Calculated properties

compound & symmetry & system & functional & result & experiment \\
\hline
SrNi4PtSb3 & Amm2 & - & r2SCAN & volumetric mass density 8.81 g/cm3; signed distance to the hull of all other phases (positive above) 61 meV/atom; cohesive energy E_c 4.16 eV atom⁻¹; density of states at the Fermi level 0.47 per eV per atom & - \\
AlPS4 & No. 112 & - & r2SCAN+rVV10 & volumetric mass density 1.95 g/cm3; signed distance to the hull of all other phases (positive above) 36 meV/atom; cohesive energy E_c 3.92 eV atom⁻¹ & - \\
AgF6K & No. 166 & - & r2SCAN & magnetization M 0.00 μB per atom & - \\
Cs3O3PS & No. 11 & - & r2SCAN & calculated minimum direct band gap 4.45 eV & - \\
BaCu2Se2 & No. 139 & nonmagnetic calculation & r2SCAN & volumetric mass density 6.52 g/cm3; cohesive energy E_c 4.00 eV atom⁻¹ & - \\
beta-GeTe & - & - & r2SCAN+rVV10 & volumetric mass density 6.33 g/cm3; cohesive energy E_c 3.30 eV atom⁻¹ & density 6.14 g/cm³ (halite); GeTe (R3m): cohesive energy 589 kJ/mol, or 3.05 eV per atom (heats of formation) \\
MoNiO4 & No. 63 & - & r2SCAN+U & V/N 12.7 Å3/atom & - \\
O46Sm30 & No. 12 & - & r2SCAN & formation energy per atom -3.65 eV atom⁻¹ & - \\